Calculated properties

[PBE] Ge2Sc2S2Te3 (Cm), at 6 GPa: volume = 23.6 Å³ per atom